Lu on Hf's site next to Ti on Hf's site in monoclinic HfO2 (P21/c) (charge +1, spin 1, about C1 symmetry, nucleus: O with 1 Ti at 2.08 Å and 2 Hf at 2.23 to 2.27 Å, with the most spin) was studied in HSE06, where its smallest-magnitude principal value of the ¹⁷O hyperfine tensor equals 36.5 MHz, its principal component of A(¹⁷O) with the second-largest magnitude equals 37.4 MHz, its principal component of A(¹⁷O) with the largest absolute value equals -147 MHz and its core contribution to the ¹⁷O Fermi contact term equals 52.7 MHz. The Al–Fe complex (Al_Ga–Fe_Ga) in beta-Ga2O3 (charge 0, spin 5/2, on the Ga site with 6 O at a mean 2.00 Å and the Ga site with 6 O at a mean 2.00 Å, about C1 symmetry, nucleus: O with 3 Ga at 1.86 to 2.08 Å and 1 Fe at 2.05 Å, 2.05 Å from the atom with the most spin) was studied in HSE06, where its smallest-magnitude principal value of the ¹⁷O hyperfine tensor equals -7.00 MHz, its principal component of A(¹⁷O) with the second-largest magnitude equals -7.17 MHz, its principal component of A(¹⁷O) with the largest absolute value equals -15.7 MHz and its core contribution to the ¹⁷O Fermi contact term equals 2.29 MHz.